Computed values

Formula  Case  Theory  Minimum bond length from adsorbed-species nitrogen to surface iridium [angstrom]  N–H bond distance in the adsorbate [angstrom]
NH2 adsorbed on Ir(111) precovered with 1.2 (MeCp) per nm²  1.61 nm² cell  rev-vdW-DF2  2.10  1.02